SiH4* → SiH3* + H* on Cl-precovered, Si-terminated tetragonal MoSi2(112) (8.1 Cl/nm²), supercell area of 1.24 nm² | harmonic transition-state theory on r2SCAN+rVV10//rev-vdW-DF2 (remark: the same calculation in rev-vdW-DF2 missed its lab check on clean surfaces' barriers; the surface itself rearranges; the layer has a lower arrangement that the search missed; the layer rearranges into a higher form than its reference, and a lower one may exist; may include a further rebuilding of the surface; a lower path, on which other bonds change too, may exist) | decadic logarithm of the forward rate coefficient in s⁻¹ at 200 °C: -0.9 | decadic logarithm of the forward rate coefficient in s⁻¹ at 300 °C: 1.2 | decadic logarithm of the forward rate coefficient in s⁻¹ at 400 °C: 2.6
Si dangling bond (backed by one Ge, one O and one Si) with added F near the interface of SiO2 on Si0.5Ge0.5(001) strained to Si, located in Si0.5Ge0.5, interface 2 at a distance of 0.7 Å | HSE06 hybrid DFT (remark: one site in one model; shallow levels aren't counted; a lower structure may be missing) | stable charge state across the Si0.5Ge0.5 band gap: 0.00 e